Computed values

sodium beryllium lead phosphide Na2BePbP2 (space group No. 156) by N12 => mean atomic volume 21.3 Å³ per atom
Ga3AlSe2S2 (space group No. 156), +1.2% uniaxial strain along [1-100] by rev-vdW-DF2 => theoretical VBM–CBM gap 1.20 eV
intermetallic La2Ag3Ni (space group No. 25) by PBEsol => E_form -0.22 eV atom⁻¹
CuC2N3 (space group Cmcm) by r2SCAN => theoretical VBM–CBM gap 2.36 eV
XeF4 (xenon(IV) fluoride) (space group No. 87) by GW (G0W0@PBEsol) => theoretical minimum vertical band gap 7.505 eV
Al3GaN3P (space group No. 8) by PET-MAD-S 1.6 (machine-learned potential) => mean atomic volume 12.7 Å³ per atom
zinc iridium bromide ZnIrBr6 (space group No. 143) by PET-OMAD-S (machine-learned potential) => B0 19 GPa
Pb4Sn3S6Se (space group No. 8), at 2 GPa by SevenNet-0 (machine-learned potential) => mean atomic volume 25.7 Å³ per atom
intermetallic Nb3Fe2Cu (space group No. 123) by r2SCAN (remark: doubtful) => mean atomic volume 14.7 Å³ per atom
HfSn2S2Te2Se2 (space group No. 12) by r2SCAN+D3(BJ) => D(E) averaged from about 0.2 eV below to about 0.2 eV above EF 0.227 states/eV per atom
In2GaBN4 (space group No. 38) by PBEsol => mean atomic volume 11.7 Å³ per atom
intermetallic Ba3Ni (space group No. 65) by PBEsol+DMFT => maximum long-time d-shell magnetic moment in the paramagnetic phase 0.019 μB, largest unscreened (instantaneous) d-shell local moment 0.780 μB, QP mass enhancement 1.007